First-principles data

formula & system & theory & remark & ΔG‡(TS2, H transfer) measured from the separated reactants at 25 °C [kJ/mol] & TS3 free energy referenced to the free reactants (H transfer, 25 °C) [kJ/mol] \\
\hline
aqueous cleavage of the Si-O bond of SiF3-OAs(OH)2 (a cluster model of arsenic-doped oxide) by water & associative route in pure H₂O, 3 explicit waters in addition to the reactants & PBE0-D3(BJ)/SMD//B3LYP-D4 & this method missed its lab check; in ωB97M-V/SMD it lies below a neighboring minimum, so is no barrier from that side & 7.9 & 15.7 \\